Computed values

Within PBEsol, Al2 Li1 Y3 [P4/mmm] (at the lattice parameters of Sc3LiAl2) (remark: without LO-TO splitting) is found to have a highest zone-center phonon frequency of 390 cm-1.
Within PBEsol, InScO3 [R3c] (remark: without LO-TO splitting) is found to have a highest zone-center phonon frequency of 624 cm-1.
Mg2AsH [R-3m] was studied in r2SCAN (remark: without LO-TO splitting), where its highest zone-center phonon frequency equals 727 cm-1.
B8 Nb1 V1 [C2/m] (pressurized to 12 GPa) was studied in r2SCAN (remark: without LO-TO splitting), where its highest zone-center phonon frequency equals 934 cm-1.
Within PET-OMAD-S (machine-learned potential), K2 Mg1 Te4 Ti1 [I-42m] (remark: without LO-TO splitting) is found to have a highest zone-center phonon frequency of 287 cm-1.
Zr3MnO [Pm-3m] was studied in BEEF-vdW (remark: without LO-TO splitting), where its highest zone-center phonon frequency equals 512 cm-1.
Within r2SCAN, Cu2 Mn1 Se4 Si1 [I-42m] (at the lattice parameters of Cu2CdSiSe4) (remark: without LO-TO splitting) is found to have a highest zone-center phonon frequency of 385 cm-1.
Li1 Ni2 P2 [I4/mmm] was studied in SG4 (remark: without LO-TO splitting), where its highest zone-center phonon frequency equals 504 cm-1.